When cubic AlIn3N4 in No. 215 is calculated with HSE06 (remark: doubtful: it includes the strain energy of another functional's geometry), the ΔH_mix relative to AlN (F-43m) and InN (F-43m) is 40.35 meV per atom.